{"formula": "reaction WF6* + SiH3* → WF5* + SiH3F* on the Si-terminated tetragonal WSi2(112) surface", "xc": "harmonic transition-state theory on r2SCAN+rVV10//rev-vdW-DF2", "remark": "the same calculation in rev-vdW-DF2 missed its lab check on barriers; only an estimate, as no saddle converged", "log10 of the forward rate constant in s⁻¹ (200 °C, per site at unit coverages)": 4.7, "log10 of the forward rate constant in s⁻¹ (300 °C, per site at unit coverages)": 5.8, "log10 of the forward rate constant in s⁻¹ (400 °C, per site at unit coverages)": 6.6, "log10 of the backward rate constant in s⁻¹ (300 °C, per site at unit coverages)": 7.3}